Computed values

At the at 1064 nm, r2SCAN carried to HSE06's gap by Miller's rule level, ordered Hf0.75Ti0.25O2 (I-42m, tetragonal) shows a max. d_SHG (all polarizations parallel, λ = 1064 nm) of 1.21 pm/V, a Kurtz–Perry effective NLO coefficient dKP at a fundamental wavelength of 1064 nm of 0.89 pm/V and a nonlinear optical figure of merit d²/n³ for phase matching at 1064 nm of 0.10 pm²/V².

At the at 1064 nm, r2SCAN carried to HSE06's gap by Miller's rule level, ordered Hf0.25Zr0.75O2 (I-42m, tetragonal) shows a max. d_SHG (all polarizations parallel, λ = 1064 nm) of 0.47 pm/V, a Kurtz–Perry effective NLO coefficient dKP at a fundamental wavelength of 1064 nm of 0.35 pm/V and a nonlinear optical figure of merit d²/n³ for phase matching at 1064 nm of 0.01 pm²/V².